Simulation summary

r²SCAN predicts that an O vacancy near the amorphous Al2O3/β-Ga2O3(-201) interface (z = 4.4 Å into a-Al2O3 (z = 0 at interface 2), bonding neighbors: 3 Al) (remark: one site in one model; one charge is only metastable; a nearby site is lower; a lower state of another sort isn't counted; a lower structure may be missing; the same calculation in HSE06 missed its lab check) has a transition level above valence band of β-Ga2O3 (+2/+1) of 3.12 eV.